{"compound": "Ta3CN2", "space_group": "Amm2, #38", "system": "(010)-oriented surface, 18.5 Å thick film", "method": "DFT (PBE)", "surface energy [J/m2]": 3.04}
{"compound": "FePd (iron palladium)", "space_group": "R-3m, #166", "system": "(11-20)-oriented surface, 8.0 Å thick film", "method": "DFT-LDA", "density of states within about 0.2 eV of the Fermi level [states/eV per atom]": 0.896, "spin polarisation near the Fermi level [%]": -61.46, "largest spin moment on one atom [μB]": 2.957}
{"compound": "NiCu2", "system": "(010) film, about 7 Å thick", "method": "DFT (PBE)", "work function [eV]": 4.69}
{"compound": "Ag4Br3Cl", "space_group": "Pm-3m", "method": "GFN1-xTB (tight binding)", "energy of mixing from AgCl and AgBr in the Fm-3m structure [meV/atom]": -4.795}
{"compound": "NiIrSi2", "space_group": "Pmc21, #26", "system": "(010)-oriented surface, 17.9 Å thick film", "method": "DFT (PBE)", "mean distance to the nearest neighbour [Å]": 2.333, "distance between the film's outermost nuclei [Å]": 16.74, "shortest distance between two atoms [Å]": 2.310}
{"compound": "ordered Hf0.5Zr0.5Si2", "space_group": "Pmma, #51", "system": "(100)-oriented surface, 3.7 Å thick film", "method": "DFT (PBE)", "surface energy [J/m2]": 1.56}
{"compound": "ordered Mg0.75Cd0.25F2", "space_group": "Pmmm, #47", "method": "HSE03", "calculated widest gap near the Fermi level [eV]": 6.810, "calculated gap between filled and empty levels [eV]": 6.810}
{"compound": "BiSb3SeTe5", "space_group": "Cm, #8", "system": "ultrathin sheet, 3 ML", "method": "DFT-LDA", "remark": "doubtful", "electron affinity [eV]": 4.60}
{"compound": "RhPt3", "space_group": "Pm-3m, #221", "method": "DFT (PBEsol)", "volume [Å³/atom]": 14.6}
{"compound": "ZrO2", "space_group": "P42/nmc", "system": "(100) surface, 9.0 Å film", "method": "DFT (PBEsol)", "ionization energy [eV]": 5.14}
{"compound": "Al5PAs3Sb", "space_group": "R3m, #160", "method": "DFT (PBE)", "remark": "doubtful", "mean electron mass [m_e]": 0.35}
{"compound": "SnHfO4", "space_group": "Cmmm, #65", "system": "(010)-oriented surface, 10.4 Å thick film", "method": "r²SCAN+rVV10", "surface energy [J/m2]": 1.69}
{"compound": "θ-iron carbide", "system": "(100)-oriented surface, 7.5 Å thick film", "method": "DFT (PBE)", "surface energy [J/m2]": 2.99}
{"compound": "SnHfO3", "space_group": "R-3", "system": "sheet, 1 layer", "method": "DFT-LDA", "electron affinity [eV]": 2.26}
{"compound": "MoWS2Se2", "space_group": "P-3m1, #164", "system": "Fe_{W}, site fraction 1/6", "method": "vdW-DF-C09", "remark": "doubtful: it includes the strain energy of another functional's geometry", "substitution energy [eV]": 2.38}
{"compound": "PtAlMo6", "space_group": "Pm-3, #200", "system": "C_{i}^{0}, 32-atom supercell", "method": "DFT (PBEsol)", "density of states within about 0.4 eV of the Fermi level [states/eV per atom]": 0.616}